Crystal	Symmetry	System	Functional	Result	measured
TlAlTe2	I-42d	wavelength: 1550	crystal optics for second-harmonic generation (r²SCAN+rVV10's bands, shifted to HSE06's gap)	birefringence (λ = 1550 nm) 0.403; shortest phase-matched second-harmonic wavelength 586 nm	-
Cu2 Na1 Se4 Ta1	P-42m	-	r2SCAN meta-GGA	high-frequency relative permittivity 4.98	-
Br1 S1 Y1	Pmmn	-	HSE06+D3	cell volume per atom 28 Å³/atom	-
Al2 Li1 Re1	I4/mmm	-	r2SCAN meta-GGA	E_form -0.2 eV atom⁻¹	-
Ge1 Pb1 Pt5	P4/nmm	-	r2SCAN meta-GGA	E_form -0.2 eV atom⁻¹	-
LiAlI4 (lithium aluminum iodide)	I-4	-	r²SCAN+rVV10	magnetic moment per atom 0.0 μ_B/atom	-
ScP (scandium monophosphide)	P-6m2	-	r2SCAN meta-GGA	computed energy gap 0.0 eV	ScP (Fm-3m): band gap 1.1 eV (p to d gap)
Li1 Na1 S1	P4/nmm	-	the Bethe-Salpeter equation (on r²SCAN's bands)	Eb^BSE (lowest singlet exciton) 0.365 eV; first bright exciton energy above S1 0.000 meV; total oscillator strength per unit volume of the lowest-energy bright exciton 3.25 per nm³; lowest bright exciton oscillator strength for optimally polarised light 4.9 per nm³; energy of the lowest singlet exciton relative to the lowest triplet 56.4 meV	-